Simulation summary

According to mBJ, Li₆S₂Se (space group No. 139) ((001) in-plane biaxial strain of +1.5%, no out-of-plane cell relaxation) has a calculated Eg^dir of 4.678 eV.

Measurements on Mg2Cu (Fddd) find a formation enthalpy of -28.8 kJ/mol, or -0.0995 eV/atom (298 K). At the DFT (PBEsol) level, Mg2Cu (space group P63/mmc) shows a formation energy from the elements of -0.01 eV atom⁻¹.

At the HSE06 hybrid DFT level, double perovskite Ba₂NbO₆Sc (16 GPa) shows a calculated band gap Eg of 4.39 eV.

According to r2SCAN-L, HgPSb (space group No. 8) (uniaxially strained by +1.6% along [010]) has a calculated band gap Eg of 0.00 eV.